Computed values

Compound; System; Theory; Remark; Total electron-impact ionization cross section Q_ion(8 eV) [Å²]; Total electron-impact ionization cross section Q_ion(10 eV) [Å²]; Total electron-impact ionization cross section Q_ion(12 eV) [Å²]; Total electron-impact ionization cross section Q_ion(15 eV) [Å²]; Total electron-impact ionization cross section Q_ion(20 eV) [Å²]; Total electron-impact ionization cross section Q_ion(30 eV) [Å²]
gaseous Zn(NEtMe); name: (ethylmethylamido)zinc; binary-encounter-Bethe (BEB) theory on Hartree-Fock orbitals with an ωB97M-V threshold; not checked against measurements; 0.106; 0.716; 1.37; 2.64; 5.38; 9.40
gaseous MoCp(CO)2(NO); name: dicarbonyl(cyclopentadienyl)(nitrosyl)molybdenum; binary-encounter-Bethe (BEB) theory on Hartree-Fock orbitals with an ωB97M-V threshold; "not checked against measurements; its ionization threshold is unsure; Hartree-Fock's electronic state may differ from DFT's"; 0.0956; 1.01; 2.35; 4.24; 8.08; 15.0
gaseous RuMe(CO); name: carbonyl(methyl)ruthenium; binary-encounter-Bethe (BEB) theory on Hartree-Fock orbitals with an ωB97M-V threshold; "not checked against measurements; Hartree-Fock's electronic state may differ from DFT's"; 0.0413; 0.332; 1.14; 2.49; 4.97; 8.49
gaseous Mg(allyl)2; name: bis(allyl)magnesium; binary-encounter-Bethe (BEB) theory on Hartree-Fock orbitals with an ωB97M-V threshold; not checked against measurements; 0.148; 1.28; 2.30; 4.15; 7.89; 13.2